DFT results

| compound | space group | method | computed band gap [eV] |
|---|---|---|---|
| hexagonal V4SiC3 | P6_3/mmc, no. 194 | r²SCAN | 0.0 |